crystal  case  functional  remark  valence band edge of GaSe-type AlTe relative to the vacuum below the polar layer [eV]  conduction band offset (GaSe-type AlTe's edge minus the polar layer's) [eV]  conduction band edge of GaSe-type AlTe relative to the vacuum below the polar layer [eV]
monolayer GaSe-type AlTe on a polar monolayer of α-In2Se3  1×1 on 1×1 cells, the polar layer strained to fit, the polar layer's dipole away from GaSe-type AlTe, which lies on its sixfold side  optB86b-vdW  not checked against measurements  -4.637  1.541  -2.863